solid Ti(C16H34N2O2)(OiPr)2 (C16H34N2O2 has SMILES CN(CCN(C)CC([O-])C(C)(C)C)CC([O-])C(C)(C)C), molecular crystal, space group P-1, 2 formula units per primitive cell by rev-vdW-DF2 => mean r(Ti–O) 1.889 Å, mean r(Ti–N) 2.343 Å, smallest intermolecular H–H separation 2.19 Å, shortest non-bonded C...H distance between molecules 2.78 Å, shortest non-bonded O...H distance between molecules 2.76 Å
solid Ti(C8H13O3)2(OiPr)2 (C8H13O3 has SMILES CC([O-])=CC(=O)OC(C)(C)C), molecular crystal, space group C2/c, 2 formula units per primitive cell, hypothetical packing copied from the Zr analogue, an ordered model of a disordered crystal by rev-vdW-DF2 => mean r(Ti–O) 1.979 Å, smallest intermolecular H–H separation 2.14 Å, shortest non-bonded C...H distance between molecules 2.76 Å, shortest non-bonded O...H distance between molecules 2.62 Å